Simulation summary

When Sr₆Mn₂RuO₁₂ (strontium manganese ruthenium oxide) in C2/m, no. 12 is calculated with r²SCAN+U, the Mn 3d orbital occupancy per atom is 4.9, the occupied Mn 3d band center relative to the Fermi level is -4.57 eV, the Ru 4d orbital occupancy per atom is 5.6, the occupied Ru 4d band center relative to the Fermi level is -5.27 eV, the O 2p orbital occupancy per atom is 5.2 and the occupied O 2p band center relative to the Fermi level is -3.35 eV.

We ran DFT-r2SCAN on La2Cu3AgAs4 in P-4m2 and found that its La 5d orbital occupancy per atom is 2.1, its La 4f orbital occupancy per atom is 0.2, its occupied La 4f band center relative to the Fermi level is -2.06 eV, its Cu 3d orbital occupancy per atom is 9.7, its occupied Cu 3d band center relative to the Fermi level is -3.67 eV and its Ag 4d orbital occupancy per atom is 9.7.

We ran DFT-r2SCAN on La₂SbS₅ in Pbam, no. 55 and found that its La 5d orbital occupancy per atom is 1.7, its La 4f orbital occupancy per atom is 0.2, its occupied La 4f band center relative to the Fermi level is -2.15 eV, its Sb 5s orbital occupancy per atom is 1.7, its occupied Sb 5s band center relative to the Fermi level is -9.00 eV and its Sb 5p orbital occupancy per atom is 2.3.

When BaAgIn₂Ge (barium silver indium germanide) in Imm2, no. 44 is calculated with DFT-r2SCAN, the Ba 5p orbital occupancy per atom is 6.0, the occupied Ba 5p band center relative to the Fermi level is -13.93 eV, the Ag 4d orbital occupancy per atom is 9.8, the occupied Ag 4d band center relative to the Fermi level is -4.92 eV, the In 5s orbital occupancy per atom is 1.2 and the occupied In 5s band center relative to the Fermi level is -5.91 eV.